We ran HSE06 on BeZnHg3Te5 (#6) and found that its d_min(Hg–first shell) is 2.792 Å and its longest Hg bond length in the first coordination shell is 2.825 Å.
When Hg3Cu7 (C2/m) is calculated with r²SCAN, the d_min(Hg–first shell) is 2.611 Å and the longest Hg bond length in the first coordination shell is 2.958 Å.